First-principles data

Within r²SCAN, AcGaO3 in R-3c, no. 167 is found to have a mass per unit volume of 9.30 g cm⁻³ and an energy of cohesion of 5.94 eV/atom. Within self-consistent phonons (a learned potential corrected by r²SCAN, on DFT's structure as the potential relaxed it when warm), KAlF4 in P-62m, no. 189 (temperature: 300) is found to have a minimum T with no imaginary phonon modes (SCPH + r²SCAN-corrected MLIP) of 640 K. LaH in P4_2/mmc, no. 131 was studied in r²SCAN+rVV10, where its volume equals 21.2 Å3/atom. Sr2BiNbO6 in P2_1/c, no. 14 was studied in r²SCAN, where its electron effective mass equals 0.61 m0. LiBe2F5 in P2_1, no. 4 was studied in r²SCAN+rVV10, where its enthalpy of formation equals -3.43 eV/atom. chalcopyrite CdGeP2 in I-42d was studied in a calculation of effective masses (r²SCAN on HSE06's structure, without spin-orbit coupling), where its mh* along the lightest direction equals 0.23 m0, its hole effective mass in the heaviest direction equals 0.48 m0, its VB1–VB2 splitting at the VBM equals 0.22 eV, its minimum energy separation to the next conduction band for states near the CBM equals 0.36 eV, its minimum energy spacing between the highest and second-highest valence bands near the band edge equals 0.15 eV and its average effective mass of the heavier carrier (r2SCAN) equals 0.35 m0. Within PBE with spin-orbit coupling, by independent particles and with the shift to HSE06's gap, TlLu(SO4)2 in R-3, no. 148 (gap: HSE06, wavelength: 589, thickness: 500) is found to have an IPA optical dielectric constant including spin-orbit interaction of 3.11. Within HSE06, RbCdBO3 in P2_13, no. 198 is found to have a computed minimum direct band gap of 3.45 eV, a mass per unit volume of 4.22 g cm⁻³ and an E_hull (compound itself excluded from the hull) of -13 meV/atom.